Hf₃Se₄Te₂ in P3m1, No. 156 / LDA / DOS within ~0.4 eV of E_F: 0.189 states/eV per atom